Formula	Space group	Method	Result
MnNiP6	No. 12	HSE06	calculated electronic band gap 0.0 eV
Hf4AlP	I422	r2SCAN	principal component of the electric field gradient at the hafnium site -15.7 ×10²¹ V/m²; EFG asymmetry parameter η at the Hf site 0.66; magnitude of the Hf quadrupole coupling constant 1277 MHz; Hf NQR frequency ν_NQR (highest line) 261 MHz; principal component of the electric field gradient at the aluminum site 4.77 ×10²¹ V/m²; EFG asymmetry parameter η at the Al site 0.00
C8H12I2N4Se2	No. 2	r2SCAN+rVV10	closest H–N contact distance 1.03 Å; closest C–H contact distance 1.08 Å; closest C–N contact distance 1.34 Å; closest C–Se contact distance 1.89 Å; closest H–I contact distance 2.49 Å
FrK2Au3Bi2	No. 166	HSE06	calculated lowest direct bandgap 1.35 eV; calculated Eg (with SOC) 0.98 eV; calculated smallest direct gap including spin–orbit coupling (SOC) 0.98 eV
CaFe4As12	Im-3	r2SCAN	formation energy from the elements -0.3 eV atom⁻¹
Na2FeGeS4	No. 82	r2SCAN	hole effective mass mh* in the (001) plane 2.6 mₑ; m*h,∥c 1.9 mₑ
Rb3K3PuBr8	No. 166	r2SCAN+U	mean Bader effective charge QB of Rb 0.85 e; mean Bader effective charge QB of K 0.85 e; mean Bader effective charge QB of Pu 1.50 e; mean Bader effective charge QB of Br -0.82 e
Na2HgAuBr6	No. 1	HSE06	size of the largest magnetic moment inside any gold atomic sphere 0.39 μ_B; size of the largest magnetic moment inside any bromine atomic sphere 0.11 μ_B